DFT results

Task: estimate the DFT (r2SCAN) result for monoclinic Sr2MgAu2 (C2/m).
Answer: volume 28 Å³/atom

Task: estimate the DFT (r2SCAN) result for orthorhombic La3Pd3Zn8 (Immm).
Answer: perceptual lightness L* 81, CIE 1976 a* coordinate -1, CIE b* 3 and C* (CIELAB color) 3

Task: estimate the r2SCAN shifted to the HSE06 gap result for half-Heusler ZrNiGe (F-43m).
Answer: direct absorption coefficient at 589 nm 46 per μm and theoretical maximum power conversion efficiency of a 0.5 μm thick solar cell from direct absorption 15.2 %

Q: What does r2SCAN shifted to the HSE06 gap with spin–orbit coupling give for orthorhombic Sr3PtSb2 (Pnma)?
A: The refractive index at 589 nm for light polarized along a is 3.89, the refractive index n along [010] at λ = 589 nm is 3.83 and the index of refraction for c-polarized light (589 nm) is 4.01.

Task: estimate the r2SCAN+rVV10 result for La5SiTe4 (I4/m).
Answer: DOS at EF 0.54 per eV per atom

Q: What does DFT (r2SCAN) give for Ba2Ag4SnGe3 (P-4m2)?
A: The reflectivity for light of wavelength 450 nm is 37 %, the reflectivity for light of wavelength 550 nm is 40 %, the reflectivity for light of wavelength 633 nm is 55 % and the reflectivity for light of wavelength 650 nm is 57 %.

Q: What does r2SCAN+rVV10 give for C16H48Si8 (P-1)?
A: The volume is 10 Å³/atom.

Task: estimate the DFT (r2SCAN) result for cubic PtAgZn2 (Fm-3m).
Answer: DOS(EF) (with SOC) 0.29 per eV per atom

Task: estimate the DFT (r2SCAN) result for monoclinic Sr6ZnGa3 (P2_1/m).
Answer: mean Sr Bader volume 26.5 Å³, mean Zn Bader volume 58.8 Å³ and mean Ga Bader volume 46.9 Å³

Task: estimate the r2SCAN+U result for Gd2V2O7 (Fd-3m).
Answer: G 89.8 GPa, E 235 GPa, Poisson's ratio 0.31, ρ 6.84 g/cc, bulk modulus B 204 GPa and universal elastic anisotropy (AU) 0.09

Q: What does DFT (r2SCAN) give for orthorhombic ZrRuRhPt (Pmmm)?
A: The mean Zr Bader volume is 11.6 Å³, the mean Ru Bader volume is 15.9 Å³, the mean Rh Bader volume is 16.0 Å³ and the mean Pt Bader volume is 18.5 Å³.

Task: estimate the DFT (r2SCAN) result for YZrCo4 (F-43m).
Answer: plasma frequency ωp 3.36 eV, root-mean-square Fermi velocity 3.14 ×10⁵ m/s, electrical resistivity times electron MFP 15.5 ×10⁻¹⁶ Ω m² and current spin polarization 43 %

Task: estimate the r2SCAN+rVV10 result for orthorhombic LiTlPuSe3 (Cmcm).
Answer: Li–Se nearest-neighbor distance 2.51 angstrom, Pu–Se nearest-neighbor distance 2.82 angstrom and Tl–Se nearest-neighbor distance 3.24 angstrom

Q: What does r2SCAN+rVV10 give for CaHAsO4·2H2O (Cc)?
A: The me* is 0.53 m₀.

Q: What does r2SCAN+rVV10 give for monoclinic Sr2GeP2 (P2_1/c)?
A: The elastic stiffness C11 is 95.8 GPa, the elastic stiffness C12 is 27.1 GPa, the elastic stiffness C13 is 16.6 GPa, the elastic stiffness C22 is 84.4 GPa, the elastic stiffness C23 is 25.6 GPa and the elastic stiffness C33 is 110 GPa.

Task: estimate the DFT (r2SCAN) result for triclinic La3IrAu (P-1).
Answer: formation energy from the elements -0.7 eV/atom